First-principles data

1. Ga5AlP6 [Pm], +3% biaxial strain in the (001) plane: GFN1-xTB (tight binding) E_strained − E_unstrained 17.57 meV per atom, average in-plane stress (tensile positive) 4.008 GPa
2. GeSiO4 [Cmmm], -1.6% uniaxial strain along [100]: PET-OMAD-S (machine-learned potential) E_strained − E_unstrained 3.407 meV per atom, longitudinal stress in uniaxial tension (+) or compression (−) -8.091 GPa
3. SiSn [Pmma], -2% uniaxial strain along [010]: LDA E_strained − E_unstrained 3.423 meV per atom, longitudinal stress in uniaxial tension (+) or compression (−) -2.107 GPa
4. Pb3HfNb2O9 [Cmmm], +2.4% biaxial strain in the (001) plane, other dimensions held: SevenNet-0 (machine-learned potential) E_strained − E_unstrained 18.07 meV per atom, average in-plane stress (tensile positive) 7.925 GPa